tetragonal Al7AuCa2 (P4mm, #99) by PBEsol → E_form -0.36 eV/atom
hexagonal CuIn (P63/mmc, #194) by HSE06 → density of electronic states g(E) within roughly 0.2 eV on either side of the Fermi level 0.367 states/eV per atom, avg. Fermi velocity v_F 12.48 10⁵ m/s
orthorhombic NbNi5 (Cmmm, #65) by HSE06 → density of electronic states g(E) within roughly 0.2 eV on either side of the Fermi level 0.464 states/eV per atom
InPd (P63/mmc) by r2SCAN-L → mean atomic volume 20.8 Å3/atom
monoclinic SbTe5 (P2/m, #10) by PBEsol → density of electronic states g(E) within roughly 0.4 eV on either side of the Fermi level 0.482 states/eV per atom
CuSnSeS2 (C2/m), on the lattice of PdSnSeS2 by r2SCAN+rVV10 → density of electronic states g(E) within roughly 0.2 eV on either side of the Fermi level 0.442 states/eV per atom
monoclinic CoGe2I6 (C2/m, #12) by r2SCAN+rVV10 → electron effective mass 4.65 m_0
tetragonal BCoLuN (P4/nmm, #129) by MACE-MPA-0 (machine-learned potential) → mean atomic volume 10.6 Å3/atom
CaSiAs2 (I-42d) by PBEsol → mean atomic volume 23.4 Å3/atom
tetragonal GaIrLa2Sb (P4/mmm, #123) by PBEsol → min. optical phonon freq. at Γ (imag. as negative) 40.65 1/cm
trigonal DyMn2O6 (P-31m, #162) by r2SCAN → E_form -2.45 eV/atom
Ta5V (P4/mmm), +3% uniaxial strain along [110] by LDA → calculated energy band gap 0.00 eV